First-principles data

We ran r2SCAN+rVV10 on Hf3 O8 Si1 (P-43m) and found that its enthalpy of formation is -3.6 eV per atom.

When the (101) surface plane of B2 Co1 Fe2 (Cmmm) is calculated with r²SCAN, the workfunction is 5.0 eV.

When Ca1 Sr1 Zn3 (Cmcm) is calculated with isotropic Eliashberg theory in r2SCAN, the superconducting transition temperature from isotropic Eliashberg theory is 0.8 K.

When Mo4 Ti1 (R-3m) is calculated with r²SCAN, the shear modulus G is 99 GPa and the elastic modulus (E) is 261 GPa.